According to DFT (r2SCAN), Zn16Ga2Se3S6Te9 [Cm] (far pair) (remark: doubtful: it includes the strain energy of another functional's geometry) has a pair interaction energy (negative = attractive) of -0.671 eV.

At the rev-vdW-DF2 level, Te$_{8}$I [P1] (middle pair) (remark: doubtful: the cells may differ in a second way, such as a distortion that only some of them made, so their differences needn't come from the stated change) shows a pair interaction energy (negative = attractive) of -0.357 eV.

At the MACE-MPA-0 (machine-learned potential) level, Zr$_{2}$Mo$_{2}$S$_{7}$Br [P3m1] (middle pair) (remark: doubtful: it includes the strain energy of another functional's geometry) shows a pair interaction energy (negative = attractive) of 1.018 eV.

According to AM05, ordered Ge$_{4.5}$Si$_{12.5}$P [Cm] (middle pair) (remark: doubtful: it includes the strain energy of another functional's geometry) has a pair interaction energy (negative = attractive) of -0.107 eV.

At the DFT-PBEsol level, Si$_{7}$Sb [R$\bar{3}$m] (pair in the far arrangement) shows a pair interaction energy (negative = attractive) of 0.101 eV.

According to RPBE, B$_{11}$SiAs$_{2}$ [Cm] (middle pair) (remark: doubtful: it includes the strain energy of another functional's geometry) has a pair interaction energy (negative = attractive) of 1.101 eV.

At the DFT-PBEsol level, As$_{15}$Te [P1] (middle pair) (remark: doubtful) shows a pair interaction energy (negative = attractive) of -0.080 eV.

According to rVV10, MgCdZn4O5Cl [P1] (far pair) (remark: doubtful: it includes the strain energy of another functional's geometry) has a pair interaction energy (negative = attractive) of 0.091 eV.

According to SCAN, Ge$_{9}$Si$_{11}$P [Cm] (middle pair) (remark: doubtful: it includes the strain energy of another functional's geometry) has a pair interaction energy (negative = attractive) of 0.006 eV.

At the CHGNet 0.3.0 (machine-learned potential) level, Y$_{6}$Sc$_{6}$In$_{3}$Si$_{2}$N$_{13}$ [Cm] (near pair) shows a pair interaction energy (negative = attractive) of -1.831 eV.

At the DFT (r2SCAN) level, Y$_{2}$TaNbO$_{7}$N [P1] (pair in the far arrangement) (remark: doubtful: it includes the strain energy of another functional's geometry) shows a pair interaction energy (negative = attractive) of -0.026 eV.

At the PET-OMat-S (machine-learned potential) level, Mg$_{3}$Ni$_{18}$Pt$_{2}$B$_{6}$ [Immm] (near pair) shows a pair interaction energy (negative = attractive) of 0.202 eV.